Computed values

Crystal, Space group, Case, Functional, Result
Ca6SnGeO2, "P4/mmm, #123", (001)-plane biaxial strain: +1.2%, DFT (LDA), strain energy 2.718 meV/atom; mean in-plane stress σ∥ (positive = tensile) 1.716 GPa
Al5As4Sb, "R3m, #160", under uniaxial strain of -0.8% in the [0001] direction, GFN1-xTB (tight binding), "strain energy 0.416 meV/atom; σ (uniaxial, tension positive) -0.744 GPa"
IrCoSi2, P21, "+1% biaxial strain in the (001) plane, other dimensions held", DFT (PBEsol), strain energy 4.073 meV/atom; mean in-plane stress σ∥ (positive = tensile) 5.432 GPa
cubic Ti3Sb, -, under uniaxial strain of -0.8% in the [001] direction, SevenNet-0 (machine-learned potential), "strain energy 0.412 meV/atom; σ (uniaxial, tension positive) -0.914 GPa"